[r2SCAN] tetragonal MnLiSe2 (I-42d, no. 122): net spin moment = 1.0 μB/atom
[r2SCAN+rVV10] orthorhombic PbO2H2 (Fdd2, no. 43): calculated minimum direct band gap = 3.95 eV
[PBEsol] tetragonal RhK4O4 (I4/m, no. 87), compare: mixture: V_PBEsol = 17.99 A^3/atom, E_form at the PBEsol level = -1.195 eV atom⁻¹, PBEsol max. site moment = 1.23 μ_B
[r2SCAN+rVV10] Rb2SmSc2SbO8 (P-1) (remark: 4f levels left out): calculated electronic band gap = 3.7 eV
[r2SCAN] tetragonal Bi2PtTi4 (I4/mcm, no. 140): ΔH_f = -0.5 eV atom⁻¹
[HSE06] rhombohedral Rb4Cs2SbP (R-3m, no. 166): calculated minimum direct band gap = 1.71 eV
[r2SCAN+rVV10] orthorhombic BeNi6MnTe (Amm2, no. 38) (remark: the magnetic order is undecided): net spin moment = 0.7 μB/atom
[r2SCAN] orthorhombic Rh2PtO4 (Pmn21, no. 31): largest atomic magnetic moment = 0.30 μ_B, volume magnetization μ_0M = 0.10 T, abs((N_↑ − N_↓)/(N_↑ + N_↓)) at E_F = 31 %, energy change from FM to the most stable non-FM ordering = 25 meV per magnetic atom
[r2SCAN] monoclinic LaKGeSe4 (P21, no. 4): ΔH_f = -1.4 eV atom⁻¹
[r2SCAN+D4] SCl2 (P21): calculated electronic band gap = 1.8 eV
[DD-RSH-CAM with spin-orbit coupling] tetragonal Ba2CsBr5 (I4/mcm, no. 140): calculated minimum direct energy gap less the fundamental gap with the dielectric-dependent range-separated hybrid DD-RSH-CAM = 0.15 eV
[r2SCAN+D4] triclinic (C2H5N2S2)(SCN) (P1, no. 1): density = 1.41 g/cm³
[r2SCAN] monoclinic TaRbO3: density = 6.27 g/cm³, atomization energy per atom = 6.30 eV atom⁻¹
[r2SCAN] trigonal Be2MgN2 (P-3m1, no. 164): density = 3.08 g/cm³, decomposition energy (negative if stable) = -93 meV atom⁻¹, atomization energy per atom = 4.99 eV atom⁻¹
[r2SCAN+rVV10] triclinic Al2BaSiTe6 (P1, no. 1): net spin moment = 0.0 μB/atom
[r2SCAN+U] NiFe4Ti3O12 (P1): ΔH_f = -2.3 eV atom⁻¹